DFT results

According to scalar-relativistic r²SCAN, a single gas-phase pair of neutral Li and Zr atoms (lowest electronic state found, interaction energy divided by the bare nuclear Coulomb repulsion) (remark: not checked against measurements) has a screening function of the repulsive pair potential at 0.35 Å of 0.156, a screening function of the repulsive pair potential at 0.4 Å of 0.128, a screening function of the repulsive pair potential at 0.45 Å of 0.106 and a screening function of the repulsive pair potential at 0.5 Å of 0.0871.